Computed values

Al$_3$ZnPd$_4$La$_2$ (C222, orthorhombic), Ba substituting for La, on 1 of 8 sublattice sites by r2SCAN => substitution energy E$_{sub}$ 1.06 eV
InCdAgSe$_3$ (Cm, monoclinic), Na substituting for Cd, on 1 of 6 sublattice sites by r2SCAN => substitution energy E$_{sub}$ -0.13 eV
Zn$_3$Hg$_3$Cd$_2$Te$_8$ (P$\bar{4}$, tetragonal), Sb substituting for Zn (site 2 of 2), on 1 of 6 sublattice sites by GAM (remark: doubtful) => substitution energy E$_{sub}$ 1.31 eV
MoNbTi (P3m1, trigonal), W substituting for Mo, on 1 of 9 sublattice sites by PBEsol => substitution energy E$_{sub}$ 0.16 eV
Sr2Ru2As2N (C2/m), Ge substituting for As, 1 in 8 by PBEsol => substitution energy E$_{sub}$ 0.41 eV
Ga$_2$InAsSb$_2$ (P3m1, trigonal), Se substituting for Sb (next to 1 Ga and 3 In), on 1 of 8 sublattice sites by LDA => substitution energy E$_{sub}$ -0.63 eV
Sr4GaSi3 (Pmm2), Ge substituting for Si (site 1 of 3), 1 in 12 by r2SCAN => substitution energy E$_{sub}$ -0.34 eV
Ni$_4$YCaSi$_4$ (Cmmm, orthorhombic), Pd substituting for Ni, on 1 of 12 sublattice sites by PET-OMat-S (machine-learned potential) => substitution energy E$_{sub}$ -0.15 eV
NbFeBa$_2$O$_6$ (Fm$\bar{3}$m, cubic), N substituting for O, on 1 of 24 sublattice sites by HSE06 (remark: not the ground state; doubtful: it includes the strain energy of another functional's geometry) => substitution energy E$_{sub}$ 5.48 eV
Ru4Zn2SnGe (P4/mmm), Mg substituting for Sn, 1 in 4 by PBEsol => substitution energy E$_{sub}$ 0.73 eV
Sn$_3$In$_5$Au$_4$ (Cm, monoclinic), Al substituting for In (site 3 of 5), on 1 of 15 sublattice sites by r2SCAN => substitution energy E$_{sub}$ 0.06 eV
Pd$_5$PtLa$_2$ (Pbam, orthorhombic), Co substituting for Pt, on 1 of 4 sublattice sites by BEEF-vdW (remark: doubtful: it includes the strain energy of another functional's geometry) => substitution energy E$_{sub}$ 2.07 eV
TiSn2S2Se4 (P-3m1), I substituting for Se (next to 3 Ti), 1 in 16 by rVV10 (remark: doubtful) => substitution energy E$_{sub}$ -0.48 eV
RuAl2 (Fddd), Mg substituting for Al, 1 in 16 by r2SCAN+SOC => substitution energy E$_{sub}$ 1.60 eV
GeS$_2$ (I$\bar{4}$2d, tetragonal), C substituting for Ge, on 1 of 10 sublattice sites by r2SCAN => substitution energy E$_{sub}$ 3.05 eV
Zn$_8$Zr$_3$Sc (P3m1, trigonal), Ta substituting for Zr (next to 12 Zn and 4 Zr), on 1 of 9 sublattice sites by HSE06 (remark: doubtful: it includes the strain energy of another functional's geometry) => substitution energy E$_{sub}$ 0.64 eV